We ran r²SCAN with HSE06 band edges on Sn on P's site in zinc-blende AlP [F-43m] (remark: this method missed its lab check on levels) and found that its E_ZPL (hole capture, initial charge -1) is 1.33 eV, its relaxation energy E_rel (hole capture, initial charge -1) is 0.27 eV, its avg. phonon energy (h⁺ capture at q = -1) is 42 meV, its lower bound on the electron–phonon coupling strength (Huang–Rhys S) for hole capture at defect charge -1 is 6.3, its classical barrier ΔE_b for non-radiative hole capture in the -1 charge state is 1.07 eV and its emission bandwidth at 300 K for hole capture by a center of charge -1 is 0.30 eV.
We ran harmonic transition-state theory on rev-vdW-DF2 on the transfer of one CH3CH(CH2)CH3 ligand from adsorbed Al(CH3CH(CH2)CH3)2(Me-amd) to the Al/Co-terminated CoAl(110) surface to leave adsorbed Al(CH3CH(CH2)CH3)(Me-amd) (Me-amd: N,N'-dimethylacetamidinate) (remark: this method missed its lab check on barriers; the saddle has no imaginary mode on a rigid slab) and found that its log10(k_rev/s⁻¹) at 300 °C, per site at unit coverages is 2.1 and its log10 of the reactive sticking probability at 300 °C is 0.0.
We ran r²SCAN + T-matrix and Boltzmann transport on a Rh-on-Si substitution in 3C-silicon carbide [F-43m] (charge +1, no free-carrier scattering) (remark: this method missed its lab check on dopants that give free carriers; the defect's scattering is probably a little low; may not be converged in the phonon mesh) and found that its critical defect concentration for a 10% drop in κ_L at 300 K is 2.1e+18 cm^-3 and its critical defect concentration for a 50% drop in κ_L at 300 K is 6.4e+19 cm^-3.
When a Si dangling bond (backed by three Si, a centre of the Pb family) near the interface of Si(001)/Si4O5N2 system (0.9 Å into the Si from interface 1, total charge 0, reaction: Si• + HF → Si-F + H) is calculated with LC-ωPBE (remark: one path at one site in one model; the released atom ends up bonded, not free; an end point may not be fully relaxed; the path dips below its start; not checked against measurements), the IS energy referenced to the separated reactants, neutral dangling bond and gas-phase HF is 0.70 eV.